Calculated properties

| Formula | Symmetry | System | Functional | Result |
|---|---|---|---|---|
| enargite-type copper thiophosphate | - | under biaxial strain of -1.5% in the (010) plane | r²SCAN+D3(BJ) | frequency of the lowest Γ-point optical mode (negative values denote imaginary frequencies) 66.92 cm^-1; orientationally averaged electronic relative permittivity εr,∞ 8.708; static refractive index n(0) averaged over directions 2.951 |
| Heusler MnCo2Si | - | under biaxial strain of +4.5% in the (110) plane | DFT (PBEsol) | frequency of the lowest Γ-point optical mode (negative values denote imaginary frequencies) 225.0 cm^-1 |
| rhombohedral CsNa2YCl6 | R3 | - | DFT (PBEsol) | frequency of the lowest Γ-point optical mode (negative values denote imaginary frequencies) 37.09 cm^-1; orientationally averaged electronic relative permittivity εr,∞ 2.703; static refractive index n(0) averaged over directions 1.644; Δn (ne − no) -0.006 |
| hexagonal BaCaAs2 | P-6m2 | -1% strain applied along the [1-100] axis | PET-OMat-S+D3(BJ) (machine-learned potential) | frequency of the lowest Γ-point optical mode (negative values denote imaginary frequencies) 85.63 cm^-1 |
| rhombohedral Hg2Zn3S3Te2 | R3m | same cell size and shape as Cd2Zn3S3Te2 | PET-MAD-S 1.6 (machine-learned potential) | frequency of the lowest Γ-point optical mode (negative values denote imaginary frequencies) 20.05 cm^-1 |
| tetragonal NbMo3 | P4/mmm | - | DFT-LDA | frequency of the lowest Γ-point optical mode (negative values denote imaginary frequencies) 170.8 cm^-1 |
| SrZrGe2O7 | C2 | - | r2SCAN meta-GGA | frequency of the lowest Γ-point optical mode (negative values denote imaginary frequencies) 59.54 cm^-1; orientationally averaged electronic relative permittivity εr,∞ 3.429; static refractive index n(0) averaged over directions 1.852 |
| D022 VAl3 | I4/mmm | +1% biaxial strain in the (110) plane, other dimensions held | r2SCAN meta-GGA | frequency of the lowest Γ-point optical mode (negative values denote imaginary frequencies) 221.1 cm^-1 |
| monoclinic Ca6Se3O2 | C2/m | under biaxial strain of +1% in the (001) plane, other dimensions fixed | PET-MAD-S 1.6 (machine-learned potential) | frequency of the lowest Γ-point optical mode (negative values denote imaginary frequencies) 65.54 cm^-1 |
| monoclinic Cu2Au2Ag | C2/c | under biaxial strain of -0.75% in the (001) plane | DFT (PBEsol) | frequency of the lowest Γ-point optical mode (negative values denote imaginary frequencies) 35.89 cm^-1 |
| MgCu4Al | F-43m | on the lattice of MgCu4In | r2SCAN meta-GGA | frequency of the lowest Γ-point optical mode (negative values denote imaginary frequencies) 77.65 cm^-1 |
| tetragonal MgPd4Zn2Ga | P4/mmm | - | MACE-MPA-0 (machine-learned potential) | frequency of the lowest Γ-point optical mode (negative values denote imaginary frequencies) 84.39 cm^-1 |
| tetragonal Co5Al4Ge | P4/mmm | - | BEEF-vdW | frequency of the lowest Γ-point optical mode (negative values denote imaginary frequencies) 79.37 cm^-1 |
| monoclinic CaLuLiS3 | C2/m | - | r2SCAN meta-GGA | frequency of the lowest Γ-point optical mode (negative values denote imaginary frequencies) 72.12 cm^-1; orientationally averaged electronic relative permittivity εr,∞ 5.297; static refractive index n(0) averaged over directions 2.302 |
| trigonal Ba2ZnH6 | P-3m1 | - | DFT (PBEsol) | frequency of the lowest Γ-point optical mode (negative values denote imaginary frequencies) 99.88 cm^-1; orientationally averaged electronic relative permittivity εr,∞ 6.273; static refractive index n(0) averaged over directions 2.505; Δn (ne − no) -0.083 |
| In7N3As3Sb | Imm2 | -1.6% uniaxial strain along [001] | PET-OMAD-S (machine-learned potential) | frequency of the lowest Γ-point optical mode (negative values denote imaginary frequencies) 29.21 cm^-1 |